Relaxed structures from a DFT study of a C dangling bond (backed by three C) near the interface of SiO2 on diamond(111)

They can include metastable forms and reference structures, such as a clean host or a free molecule. Learned potentials proposed many of the starting structures, and made any amorphous part.

A periodic cell (C200H3O66Si24, charge -1), relaxed in r2SCAN:
293
Lattice="10.0686 0 0 1.2586 10.8996 0 0.5318 0.5294 20.6019" pbc="T T T"
C 0.136 0.13 0.697
C 2.666 0.126 0.713
C 5.168 0.111 0.665
C 7.688 0.123 0.689
C 1.391 2.316 0.71
C 3.912 2.31 0.679
C 6.428 2.303 0.684
C 8.963 2.307 0.733
C 2.639 4.503 0.727
C 5.166 4.494 0.697
C 7.695 4.478 0.694
C 10.201 4.483 0.75
C 8.931 6.642 0.734
C 1.376 6.658 0.682
C 3.897 6.686 0.723
C 6.423 6.676 0.709
C 5.166 8.845 0.731
C 7.675 8.832 0.707
C 10.197 8.839 0.676
C 2.659 8.853 0.684
C 2.655 1.581 1.213
C 5.168 1.574 1.171
C 7.689 1.574 1.216
C 10.209 1.579 1.223
C 1.385 3.766 1.248
C 3.91 3.765 1.212
C 6.425 3.76 1.201
C 8.952 3.761 1.247
C 2.64 5.949 1.212
C 5.163 5.945 1.237
C 7.676 5.93 1.214
C 10.198 5.927 1.243
C 1.393 8.119 1.183
C 3.91 8.13 1.227
C 6.419 8.121 1.229
C 8.937 8.112 1.215
C 2.654 10.301 1.23
C 5.173 10.293 1.217
C 7.684 10.295 1.218
C 10.203 10.294 1.189
C 5.168 1.577 2.74
C 1.392 8.119 2.747
C 10.202 10.294 2.746
C 2.654 1.582 2.76
C 7.684 1.576 2.757
C 10.207 1.578 2.764
C 1.393 3.758 2.778
C 3.91 3.76 2.759
C 6.425 3.758 2.754
C 8.94 3.759 2.776
C 2.643 5.945 2.761
C 5.165 5.94 2.77
C 7.678 5.932 2.763
C 10.203 5.941 2.774
C 3.903 8.124 2.764
C 6.427 8.118 2.766
C 8.943 8.118 2.759
C 2.652 10.3 2.765
C 5.173 10.304 2.76
C 7.684 10.299 2.759
C 8.944 0.848 3.268
C 1.394 0.854 3.277
C 3.912 0.855 3.271
C 6.425 0.852 3.268
C 2.652 3.033 3.281
C 5.167 3.03 3.266
C 7.681 3.03 3.277
C 10.202 3.031 3.287
C 1.391 5.214 3.287
C 3.905 5.214 3.275
C 6.422 5.21 3.278
C 8.94 5.212 3.284
C 2.648 7.396 3.273
C 5.164 7.396 3.279
C 7.683 7.39 3.276
C 10.203 7.394 3.275
C 1.391 9.571 3.267
C 3.911 9.576 3.278
C 6.427 9.574 3.277
C 8.944 9.571 3.27
C 8.942 0.849 4.811
C 1.393 0.854 4.818
C 3.911 0.856 4.817
C 6.424 0.853 4.814
C 2.652 3.033 4.824
C 5.167 3.03 4.816
C 7.681 3.03 4.818
C 10.201 3.031 4.823
C 1.393 5.214 4.824
C 3.906 5.212 4.817
C 6.424 5.211 4.818
C 8.941 5.213 4.821
C 2.648 7.394 4.814
C 5.166 7.393 4.816
C 7.686 7.391 4.816
C 10.204 7.394 4.817
C 1.391 9.571 4.811
C 3.91 9.575 4.817
C 6.428 9.574 4.816
C 8.945 9.572 4.815
C 1.391 2.306 5.336
C 3.908 2.307 5.338
C 6.424 2.304 5.333
C 8.94 2.299 5.33
C 2.651 4.487 5.338
C 5.164 4.484 5.331
C 7.681 4.485 5.332
C 10.201 4.486 5.335
C 1.395 6.669 5.333
C 3.907 6.665 5.33
C 6.423 6.668 5.328
C 8.944 6.666 5.333
C 2.648 8.847 5.326
C 5.169 8.847 5.329
C 7.686 8.847 5.329
C 10.204 8.845 5.331
C 3.91 11.029 5.331
C 6.427 11.028 5.331
C 8.942 11.025 5.329
C 11.459 11.025 5.326
C 1.39 2.307 6.878
C 3.906 2.308 6.886
C 6.424 2.305 6.878
C 8.939 2.303 6.869
C 2.649 4.488 6.883
C 5.166 4.484 6.875
C 7.684 4.487 6.87
C 10.199 4.488 6.872
C 1.393 6.666 6.873
C 3.908 6.664 6.872
C 6.429 6.666 6.866
C 8.945 6.663 6.873
C 2.649 8.846 6.866
C 5.171 8.847 6.866
C 7.688 8.847 6.87
C 10.205 8.843 6.875
C 3.908 11.029 6.873
C 6.426 11.028 6.873
C 8.941 11.025 6.876
C 11.459 11.025 6.867
C 2.644 1.582 7.399
C 5.165 1.58 7.396
C 7.681 1.576 7.395
C 10.198 1.577 7.386
C 1.389 3.762 7.387
C 3.906 3.762 7.403
C 6.426 3.761 7.384
C 8.94 3.753 7.378
C 2.648 5.942 7.398
C 5.172 5.937 7.384
C 7.678 5.943 7.385
C 10.209 5.942 7.388
C 1.397 8.116 7.394
C 3.907 8.119 7.372
C 6.434 8.124 7.381
C 8.945 8.115 7.381
C 2.647 10.301 7.379
C 5.17 10.301 7.379
C 7.682 10.3 7.391
C 10.202 10.296 7.386
C 5.16 1.582 8.943
C 10.194 1.581 8.93
C 1.383 3.763 8.924
C 6.431 3.763 8.921
C 8.941 3.797 8.921
C 5.181 5.94 8.926
C 7.721 5.919 8.943
C 10.17 5.918 8.943
C 3.913 8.13 8.898
C 6.44 8.121 8.925
C 8.947 8.11 8.916
C 2.655 10.293 8.916
C 5.159 10.296 8.914
C 7.682 10.299 8.943
C 10.2 10.294 8.928
C 2.64 1.581 8.954
C 7.682 1.581 8.95
C 3.905 3.762 8.962
C 2.644 5.941 8.956
C 1.397 8.11 8.953
C 3.889 0.85 9.442
C 8.934 0.851 9.448
C 7.704 3.041 9.434
C 10.176 3.039 9.423
C 8.944 5.208 9.431
C 5.185 7.412 9.393
C 7.691 7.372 9.447
C 10.207 7.369 9.447
C 1.399 9.561 9.443
C 3.909 9.571 9.401
C 8.943 9.568 9.437
C 1.386 0.845 9.455
C 6.42 0.854 9.469
C 2.638 3.038 9.474
C 5.165 3.035 9.455
C 1.371 5.22 9.46
C 3.913 5.218 9.457
C 6.448 5.221 9.45
C 2.666 7.402 9.462
C 6.416 9.572 9.453
H 3.908 9.564 10.485
O 3.826 0.83 10.848
O 7.742 3.032 10.838
O 10.134 3.023 10.824
O 5.226 7.481 10.775
O 8.946 9.571 10.849
O 1.403 0.803 10.885
O 8.913 0.84 10.857
O 6.404 0.851 10.899
O 2.619 3.041 10.894
O 5.166 3.029 10.872
O 1.348 5.232 10.888
O 3.931 5.231 10.883
O 6.464 5.226 10.886
O 10.231 7.349 10.861
O 7.691 7.357 10.868
O 2.721 7.461 10.898
O 1.442 9.537 10.861
O 6.361 9.574 10.886
Si 6.48 3.735 11.492
Si 1.301 3.753 11.509
Si 4.03 6.72 11.485
Si 8.968 8.091 11.488
Si 11.422 11 11.524
Si 6.357 11.051 11.543
O 4.458 6.8 13.02
O 1.076 3.643 13.09
O 6.541 3.605 13.086
O 9.025 8.265 13.079
O 11.33 10.934 13.122
O 6.188 11.094 13.15
O 7.173 6.781 14.102
Si 5.548 6.56 14.184
Si 5.839 3.629 14.53
Si 8.486 7.701 14.474
Si 0.826 3.333 14.637
Si 4.903 0.787 14.665
O 4.768 2.415 14.667
O 5.155 5.076 14.709
Si 11.501 11.147 14.708
O 0.743 1.746 14.95
O 9.502 3.927 15.225
O 9.748 6.931 15.181
O 6.358 0.55 15.299
O 2.098 4.05 15.341
O 5.124 7.637 15.288
O 2.559 10.137 15.286
O 8.18 8.929 15.507
O 10.123 10.825 15.509
O 5.027 10.962 15.588
O 6.964 3.6 15.682
Si 8.628 10.42 15.993
Si 8.333 4.122 16.327
Si 3.762 10.273 16.354
O 3.189 6.289 16.51
Si 2.364 4.908 16.673
Si 9.841 6.463 16.736
Si 4.41 7.335 16.684
O 8.41 5.671 16.883
O 3.988 8.837 17.09
O 10.961 5.37 17.174
O 10.256 7.764 17.645
O 8.428 10.603 17.599
O 3.276 11.152 17.634
O 8.466 3.248 17.676
O 3.105 3.86 17.667
O 5.509 6.659 17.668
Si 8.289 3.493 19.242
Si 3.178 3.621 19.245
Si 10.628 7.861 19.221
Si 8.259 10.771 19.187
Si 3.207 10.896 19.22
Si 5.667 6.533 19.251
O 5.686 0.578 19.832
O 1.867 7.139 19.847
O 10.711 9.352 19.839
O 0.664 0.675 19.892
O 3.244 0.651 19.907
O 8.232 0.651 19.873
O 6.967 2.821 19.869
O 9.564 2.846 19.942
O 1.897 2.888 19.889
O 4.448 2.855 19.859
O 5.692 5.042 19.867
O 8.278 4.993 19.864
O 3.126 5.074 19.925
O 9.43 7.1 19.944
O 4.418 7.276 19.922
O 6.941 7.258 19.893
O 8.179 9.325 19.894
O 3.24 9.399 19.855
H 5.699 9.373 20.248
H 10.733 5.009 20.267

A periodic cell (C200H3O66Si24, net moment 1 μB), relaxed in r2SCAN:
293
Lattice="10.0686 0 0 1.2586 10.8996 0 0.5318 0.5294 20.6019" pbc="T T T"
C 0.136 0.13 0.698
C 2.666 0.126 0.713
C 5.168 0.11 0.666
C 7.688 0.123 0.689
C 1.391 2.315 0.71
C 3.912 2.31 0.679
C 6.428 2.302 0.684
C 8.964 2.307 0.733
C 2.64 4.503 0.726
C 5.166 4.494 0.697
C 7.696 4.478 0.694
C 8.931 6.642 0.733
C 1.377 6.658 0.681
C 3.897 6.686 0.723
C 6.423 6.676 0.709
C 5.166 8.845 0.733
C 7.675 8.833 0.707
C 10.197 8.839 0.676
C 2.66 8.853 0.685
C 10.202 4.483 0.75
C 2.655 1.581 1.213
C 5.168 1.574 1.171
C 7.689 1.574 1.217
C 10.209 1.579 1.224
C 1.385 3.766 1.248
C 3.91 3.765 1.212
C 6.425 3.759 1.201
C 8.952 3.761 1.246
C 2.64 5.95 1.212
C 5.163 5.945 1.237
C 7.676 5.931 1.214
C 10.199 5.927 1.242
C 1.393 8.119 1.184
C 3.91 8.13 1.228
C 6.418 8.121 1.23
C 8.937 8.112 1.216
C 2.654 10.301 1.231
C 5.173 10.293 1.217
C 7.684 10.295 1.219
C 10.203 10.295 1.191
C 5.168 1.577 2.74
C 1.392 8.119 2.747
C 10.202 10.294 2.747
C 2.654 1.582 2.76
C 7.684 1.575 2.757
C 10.207 1.578 2.764
C 1.394 3.758 2.777
C 3.91 3.76 2.758
C 6.425 3.758 2.754
C 8.94 3.759 2.775
C 2.643 5.945 2.76
C 5.165 5.941 2.769
C 7.678 5.933 2.761
C 10.203 5.941 2.773
C 3.903 8.124 2.765
C 6.427 8.118 2.766
C 8.943 8.118 2.759
C 2.652 10.3 2.765
C 5.173 10.304 2.76
C 7.684 10.298 2.759
C 8.944 0.849 3.268
C 1.395 0.854 3.277
C 3.912 0.855 3.271
C 6.425 0.852 3.268
C 2.653 3.033 3.28
C 5.167 3.03 3.266
C 7.682 3.03 3.275
C 10.202 3.031 3.286
C 1.392 5.215 3.286
C 3.905 5.214 3.274
C 6.422 5.21 3.277
C 8.941 5.212 3.282
C 2.647 7.396 3.274
C 5.165 7.395 3.279
C 7.683 7.39 3.275
C 10.203 7.394 3.274
C 1.391 9.571 3.267
C 3.911 9.576 3.278
C 6.427 9.573 3.277
C 8.944 9.571 3.27
C 8.942 0.849 4.811
C 1.393 0.853 4.817
C 3.911 0.856 4.817
C 6.424 0.853 4.813
C 2.652 3.033 4.822
C 5.166 3.03 4.815
C 7.681 3.029 4.816
C 10.201 3.03 4.821
C 1.394 5.214 4.822
C 3.906 5.212 4.816
C 6.423 5.211 4.816
C 8.941 5.213 4.818
C 2.648 7.394 4.815
C 5.166 7.394 4.817
C 7.685 7.392 4.815
C 10.204 7.395 4.816
C 1.391 9.571 4.811
C 3.91 9.575 4.818
C 6.427 9.574 4.816
C 8.945 9.573 4.814
C 1.392 2.305 5.335
C 3.908 2.307 5.337
C 6.424 2.304 5.331
C 8.94 2.3 5.329
C 2.651 4.487 5.337
C 5.164 4.484 5.329
C 7.681 4.485 5.327
C 10.202 4.486 5.33
C 1.394 6.668 5.333
C 3.907 6.665 5.33
C 6.424 6.667 5.328
C 8.944 6.667 5.328
C 2.648 8.847 5.327
C 5.169 8.847 5.329
C 7.686 8.848 5.327
C 10.204 8.846 5.33
C 3.91 11.029 5.331
C 6.427 11.028 5.33
C 8.942 11.025 5.329
C 11.459 11.025 5.326
C 1.391 2.305 6.876
C 3.906 2.307 6.885
C 6.423 2.303 6.876
C 8.939 2.299 6.87
C 2.651 4.488 6.881
C 5.165 4.485 6.872
C 7.682 4.485 6.863
C 10.202 4.486 6.866
C 1.396 6.668 6.875
C 3.908 6.665 6.873
C 6.426 6.668 6.867
C 8.945 6.666 6.867
C 2.65 8.847 6.867
C 5.17 8.848 6.867
C 7.687 8.848 6.868
C 10.206 8.845 6.874
C 3.908 11.028 6.873
C 6.426 11.028 6.872
C 8.941 11.024 6.875
C 11.459 11.024 6.868
C 2.644 1.581 7.399
C 5.164 1.579 7.395
C 7.679 1.575 7.396
C 10.2 1.575 7.386
C 1.391 3.761 7.384
C 3.906 3.762 7.402
C 6.424 3.759 7.38
C 8.94 3.753 7.365
C 2.65 5.941 7.399
C 5.17 5.936 7.384
C 7.679 5.941 7.373
C 10.208 5.941 7.376
C 1.397 8.118 7.396
C 3.907 8.119 7.374
C 6.434 8.126 7.382
C 8.946 8.118 7.378
C 2.647 10.301 7.381
C 5.169 10.301 7.381
C 7.682 10.301 7.391
C 10.202 10.297 7.386
C 5.16 1.581 8.942
C 10.195 1.578 8.931
C 1.387 3.761 8.919
C 6.427 3.761 8.915
C 8.941 3.765 8.908
C 5.178 5.941 8.927
C 7.693 5.935 8.931
C 10.197 5.934 8.932
C 3.913 8.131 8.901
C 6.438 8.125 8.927
C 8.947 8.114 8.912
C 2.655 10.294 8.919
C 5.158 10.296 8.915
C 7.682 10.3 8.943
C 10.201 10.295 8.929
C 2.64 1.58 8.954
C 7.68 1.578 8.952
C 3.905 3.762 8.96
C 2.647 5.942 8.958
C 1.399 8.113 8.955
C 8.944 5.209 9.306
C 3.889 0.849 9.445
C 7.696 3.037 9.433
C 10.185 3.035 9.421
C 6.439 5.215 9.449
C 5.184 7.412 9.398
C 7.691 7.382 9.446
C 10.207 7.379 9.447
C 1.399 9.564 9.447
C 3.909 9.572 9.406
C 8.942 9.571 9.436
C 1.386 0.845 9.459
C 6.418 0.854 9.473
C 8.935 0.851 9.453
C 2.64 3.035 9.472
C 5.162 3.033 9.452
C 1.379 5.214 9.461
C 3.913 5.218 9.461
C 2.667 7.403 9.467
C 6.416 9.575 9.457
H 3.909 9.565 10.49
O 3.827 0.827 10.849
O 10.126 3.05 10.819
O 7.749 3.058 10.834
O 5.23 7.476 10.777
O 8.945 9.572 10.846
O 1.397 0.81 10.887
O 8.915 0.845 10.859
O 6.402 0.856 10.901
O 2.623 3.041 10.891
O 5.163 3.03 10.867
O 1.324 5.224 10.884
O 3.933 5.233 10.886
O 6.486 5.219 10.879
O 7.708 7.335 10.863
O 10.214 7.332 10.858
O 2.718 7.457 10.901
O 1.436 9.537 10.863
O 6.368 9.573 10.887
Si 1.314 3.741 11.525
Si 6.467 3.726 11.505
Si 4.031 6.724 11.497
Si 8.967 8.105 11.502
Si 11.421 10.999 11.536
Si 6.356 11.05 11.553
O 4.46 6.803 13.025
O 1.071 3.64 13.093
O 6.54 3.602 13.089
O 9.024 8.262 13.084
O 11.328 10.933 13.127
O 6.189 11.094 13.153
O 7.171 6.784 14.096
Si 5.547 6.563 14.198
Si 5.835 3.627 14.543
Si 8.482 7.702 14.489
Si 4.902 0.785 14.675
O 4.765 2.413 14.663
Si 0.827 3.331 14.652
O 5.152 5.074 14.703
Si 11.503 11.143 14.72
O 0.747 1.743 14.948
O 9.499 3.925 15.222
O 9.747 6.933 15.182
O 6.362 0.555 15.298
O 2.1 4.054 15.338
O 5.124 7.639 15.296
O 2.563 10.134 15.286
O 8.174 8.935 15.507
O 10.123 10.823 15.511
O 5.028 10.958 15.591
O 6.966 3.601 15.683
Si 8.627 10.424 16
Si 8.334 4.123 16.332
Si 3.762 10.272 16.361
O 3.189 6.29 16.511
Si 2.365 4.909 16.677
Si 9.843 6.464 16.741
Si 4.408 7.336 16.694
O 8.409 5.673 16.88
O 3.986 8.838 17.098
O 10.959 5.367 17.173
O 10.258 7.765 17.646
O 8.426 10.605 17.602
O 3.273 11.154 17.635
O 8.468 3.247 17.677
O 3.106 3.858 17.667
O 5.51 6.656 17.67
Si 8.289 3.492 19.243
Si 3.178 3.62 19.246
Si 10.629 7.863 19.221
Si 8.258 10.772 19.19
Si 3.206 10.897 19.221
Si 5.668 6.532 19.252
O 5.685 0.579 19.835
O 1.868 7.139 19.849
O 10.711 9.353 19.842
O 0.663 0.674 19.894
O 3.244 0.651 19.908
O 8.232 0.652 19.875
O 6.967 2.821 19.871
O 9.564 2.846 19.944
O 1.897 2.887 19.89
O 4.449 2.854 19.861
O 5.692 5.041 19.869
O 8.279 4.993 19.866
O 3.126 5.073 19.926
O 9.431 7.101 19.944
O 4.419 7.276 19.923
O 6.942 7.258 19.895
O 8.179 9.326 19.895
O 3.24 9.4 19.858
H 5.698 9.372 20.249
H 10.733 5.009 20.267

A periodic cell (C200H3O66Si24, charge +1), relaxed in r2SCAN:
293
Lattice="10.0686 0 0 1.2586 10.8996 0 0.5318 0.5294 20.6019" pbc="T T T"
C 0.136 0.129 0.697
C 2.666 0.126 0.712
C 5.168 0.11 0.665
C 7.688 0.123 0.689
C 1.392 2.315 0.708
C 3.913 2.31 0.678
C 6.428 2.301 0.682
C 8.964 2.306 0.731
C 2.64 4.502 0.724
C 5.166 4.494 0.695
C 7.696 4.477 0.691
C 10.202 4.483 0.749
C 8.932 6.642 0.731
C 1.378 6.658 0.679
C 3.898 6.686 0.721
C 6.423 6.676 0.707
C 5.166 8.845 0.733
C 7.675 8.833 0.706
C 10.198 8.839 0.675
C 2.66 8.854 0.684
C 2.656 1.581 1.212
C 5.168 1.574 1.171
C 7.689 1.574 1.216
C 10.21 1.579 1.222
C 1.385 3.765 1.246
C 3.911 3.765 1.212
C 6.425 3.759 1.2
C 8.953 3.761 1.244
C 2.641 5.949 1.21
C 5.163 5.945 1.236
C 7.676 5.93 1.211
C 10.199 5.927 1.24
C 1.394 8.119 1.184
C 3.91 8.13 1.228
C 6.418 8.121 1.229
C 8.937 8.112 1.214
C 2.654 10.3 1.231
C 5.173 10.293 1.217
C 7.685 10.294 1.219
C 10.203 10.295 1.19
C 5.168 1.577 2.739
C 1.393 8.12 2.745
C 10.202 10.294 2.746
C 2.654 1.582 2.758
C 7.684 1.575 2.755
C 10.208 1.577 2.762
C 1.395 3.758 2.775
C 3.911 3.76 2.756
C 6.425 3.758 2.751
C 8.941 3.758 2.772
C 2.644 5.945 2.758
C 5.165 5.941 2.768
C 7.678 5.933 2.759
C 10.204 5.941 2.771
C 3.904 8.124 2.766
C 6.427 8.118 2.765
C 8.943 8.119 2.757
C 2.653 10.299 2.764
C 5.173 10.304 2.76
C 7.684 10.298 2.758
C 8.944 0.849 3.267
C 1.395 0.853 3.276
C 3.912 0.855 3.27
C 6.425 0.852 3.267
C 2.653 3.033 3.279
C 5.167 3.03 3.264
C 7.682 3.029 3.271
C 10.203 3.03 3.281
C 1.393 5.214 3.281
C 3.905 5.214 3.273
C 6.422 5.21 3.273
C 8.941 5.212 3.276
C 2.647 7.395 3.273
C 5.166 7.394 3.279
C 7.683 7.391 3.271
C 10.204 7.394 3.27
C 1.391 9.571 3.266
C 3.911 9.575 3.278
C 6.427 9.574 3.276
C 8.944 9.572 3.269
C 8.943 0.848 4.812
C 1.394 0.853 4.816
C 3.911 0.856 4.816
C 6.424 0.852 4.812
C 2.653 3.032 4.821
C 5.166 3.03 4.813
C 7.68 3.028 4.813
C 10.202 3.028 4.818
C 1.395 5.214 4.819
C 3.906 5.213 4.815
C 6.422 5.211 4.813
C 8.942 5.213 4.814
C 2.649 7.394 4.816
C 5.165 7.394 4.818
C 7.684 7.393 4.812
C 10.205 7.396 4.814
C 1.391 9.572 4.811
C 3.91 9.575 4.818
C 6.427 9.575 4.815
C 8.945 9.573 4.813
C 1.393 2.304 5.333
C 3.908 2.306 5.336
C 6.423 2.303 5.33
C 8.94 2.303 5.324
C 2.652 4.487 5.335
C 5.163 4.483 5.327
C 7.68 4.484 5.314
C 10.204 4.484 5.316
C 1.392 6.667 5.329
C 3.907 6.664 5.331
C 6.427 6.665 5.325
C 8.944 6.668 5.316
C 2.648 8.847 5.328
C 5.169 8.847 5.33
C 7.686 8.849 5.327
C 10.205 8.847 5.329
C 3.91 11.028 5.332
C 6.427 11.028 5.33
C 8.942 11.026 5.329
C 11.46 11.025 5.326
C 1.391 2.304 6.874
C 3.906 2.307 6.884
C 6.423 2.303 6.874
C 8.939 2.297 6.874
C 2.652 4.488 6.879
C 5.164 4.485 6.871
C 7.681 4.485 6.856
C 10.203 4.485 6.858
C 1.398 6.669 6.881
C 3.908 6.665 6.874
C 6.424 6.67 6.873
C 8.945 6.668 6.86
C 2.65 8.847 6.868
C 5.17 8.848 6.867
C 7.688 8.85 6.867
C 10.206 8.845 6.873
C 3.908 11.028 6.873
C 6.426 11.028 6.872
C 8.941 11.025 6.875
C 11.459 11.024 6.868
C 8.941 3.762 7.334
C 7.689 5.936 7.343
C 10.2 5.936 7.345
C 2.645 1.58 7.4
C 5.164 1.579 7.395
C 7.678 1.576 7.397
C 10.201 1.576 7.388
C 1.395 3.759 7.382
C 3.906 3.761 7.402
C 6.421 3.758 7.378
C 2.65 5.94 7.402
C 5.169 5.935 7.387
C 1.396 8.119 7.399
C 3.907 8.119 7.376
C 6.435 8.127 7.385
C 8.946 8.121 7.378
C 2.647 10.301 7.383
C 5.17 10.301 7.382
C 7.682 10.303 7.392
C 10.202 10.299 7.388
C 5.159 1.58 8.942
C 10.196 1.58 8.931
C 1.389 3.76 8.917
C 6.424 3.76 8.914
C 8.94 3.771 8.924
C 5.178 5.941 8.928
C 3.912 8.131 8.903
C 6.438 8.126 8.929
C 8.947 8.118 8.912
C 2.654 10.294 8.921
C 5.158 10.296 8.917
C 7.682 10.303 8.944
C 10.201 10.298 8.93
C 2.641 1.579 8.954
C 7.68 1.58 8.954
C 3.905 3.762 8.96
C 2.647 5.942 8.959
C 7.695 5.934 8.954
C 10.193 5.933 8.954
C 1.399 8.114 8.957
C 8.944 5.211 9.182
C 3.889 0.848 9.448
C 7.684 3.039 9.437
C 10.195 3.036 9.425
C 5.185 7.412 9.403
C 3.909 9.572 9.409
C 8.942 9.577 9.438
C 1.386 0.845 9.463
C 6.416 0.856 9.477
C 8.935 0.854 9.458
C 2.643 3.032 9.474
C 5.159 3.031 9.454
C 1.384 5.203 9.467
C 3.913 5.216 9.467
C 6.433 5.206 9.456
C 2.667 7.402 9.473
C 7.697 7.392 9.452
C 10.201 7.389 9.454
C 1.397 9.566 9.452
C 6.417 9.577 9.461
H 3.91 9.566 10.494
O 3.828 0.826 10.849
O 7.748 3.066 10.833
O 10.126 3.058 10.816
O 5.231 7.473 10.779
O 8.945 9.574 10.846
O 1.394 0.814 10.888
O 8.917 0.849 10.861
O 6.401 0.858 10.901
O 2.624 3.041 10.889
O 5.161 3.03 10.865
O 1.322 5.219 10.884
O 3.933 5.234 10.887
O 6.488 5.214 10.878
O 7.713 7.333 10.862
O 10.208 7.331 10.859
O 2.716 7.455 10.902
O 1.434 9.538 10.864
O 6.372 9.573 10.888
Si 1.321 3.734 11.54
Si 6.458 3.72 11.52
Si 4.03 6.727 11.508
Si 8.966 8.116 11.518
Si 11.422 10.999 11.546
Si 6.355 11.05 11.563
O 4.461 6.806 13.029
O 1.065 3.636 13.097
O 6.539 3.599 13.095
O 9.023 8.262 13.092
O 11.328 10.933 13.131
O 6.189 11.094 13.156
O 7.169 6.786 14.092
Si 5.546 6.565 14.21
Si 8.478 7.702 14.503
Si 5.831 3.626 14.556
Si 4.902 0.784 14.685
O 4.761 2.412 14.662
Si 0.825 3.329 14.666
O 5.148 5.074 14.699
Si 11.504 11.14 14.73
O 0.749 1.741 14.949
O 9.494 3.924 15.222
O 9.745 6.931 15.185
O 6.366 0.558 15.295
O 2.1 4.058 15.336
O 5.122 7.643 15.302
O 2.567 10.131 15.286
O 8.168 8.938 15.511
O 10.124 10.818 15.514
O 5.031 10.954 15.595
O 6.963 3.603 15.688
Si 8.627 10.426 16.004
Si 8.334 4.124 16.337
Si 3.763 10.27 16.366
O 3.187 6.29 16.512
Si 2.365 4.91 16.68
Si 9.843 6.463 16.745
Si 4.405 7.337 16.701
O 8.409 5.674 16.883
O 3.985 8.838 17.107
O 10.958 5.363 17.175
O 10.259 7.766 17.646
O 8.424 10.608 17.603
O 3.271 11.156 17.635
O 8.47 3.244 17.678
O 3.107 3.856 17.665
O 5.51 6.653 17.67
Si 8.29 3.49 19.242
Si 3.18 3.618 19.243
Si 10.631 7.864 19.22
Si 8.257 10.773 19.19
Si 3.206 10.897 19.22
Si 5.67 6.531 19.251
O 5.685 0.579 19.838
O 1.869 7.14 19.85
O 10.712 9.354 19.844
O 0.663 0.674 19.895
O 3.244 0.65 19.909
O 8.232 0.651 19.877
O 6.967 2.82 19.872
O 9.565 2.845 19.945
O 1.898 2.886 19.891
O 4.45 2.854 19.862
O 5.693 5.041 19.871
O 8.28 4.992 19.866
O 3.127 5.072 19.925
O 9.432 7.101 19.944
O 4.42 7.276 19.924
O 6.944 7.257 19.896
O 8.179 9.326 19.897
O 3.24 9.399 19.86
H 5.698 9.372 20.249
H 10.735 5.008 20.266
